compound  space group  method  result
spiroffite (Mn2Te3O8)  -  r2SCAN+U  mean atoms-in-molecules (AIM) basin volume for Mn 10.5 Å^3; mean atoms-in-molecules (AIM) basin volume for Te 21.0 Å^3; mean atoms-in-molecules (AIM) basin volume for O 15.2 Å^3
Fr3MnO4  Imm2  r2SCAN+U+rVV10  mean atoms-in-molecules (AIM) basin volume for Fr 38.0 Å^3; mean atoms-in-molecules (AIM) basin volume for Mn 7.9 Å^3; mean atoms-in-molecules (AIM) basin volume for O 17.7 Å^3
Hf3FeRh2GaAl2  Imm2  DFT-r2SCAN  mean atoms-in-molecules (AIM) basin volume for Hf 13.9 Å^3; mean atoms-in-molecules (AIM) basin volume for Fe 19.8 Å^3; mean atoms-in-molecules (AIM) basin volume for Rh 23.9 Å^3; mean atoms-in-molecules (AIM) basin volume for Ga 16.7 Å^3; mean atoms-in-molecules (AIM) basin volume for Al 10.9 Å^3
PbSbO2Br  Cmcm  DFT-r2SCAN  mean atoms-in-molecules (AIM) basin volume for Pb 22.1 Å^3; mean atoms-in-molecules (AIM) basin volume for Sb 19.1 Å^3; mean atoms-in-molecules (AIM) basin volume for O 13.6 Å^3; mean atoms-in-molecules (AIM) basin volume for Br 32.6 Å^3